Calculated properties

Ru₂Be₁₇ in No. 166 / DFT (r2SCAN) / magnetic moment: 0.0 μB/atom
La₂Tc₃O₉ in No. 165, (112̄2) face / DFT (r2SCAN) / γ_surf: 1.5 J/m2
RuIrTeO₆ in No. 149 / r2SCAN+rVV10 / volume per atom: 11 Å³ per atom
Co₂Sc₂Se₅ in No. 8 / r2SCAN+rVV10 / formation energy per atom: -1.2 eV per atom